Simulation summary

With r2SCAN+rVV10, we obtain for SiH$_{3}$(NiPr$_{2}$) adsorbed on Mo(110)-(2×1)-O with 0.5 ML O in threefold hollows (coverage 0.89 per nm², intact) (remark: at best metastable, as a reacted form is lower in r2SCAN+rVV10) a closest bonding distance of adsorbate H to surface Mo of 1.93 angstrom, a largest change in silicon-hydrogen bond length on adsorption of 0.108 angstrom and a largest change in silicon-nitrogen bond length on adsorption of -0.020 angstrom.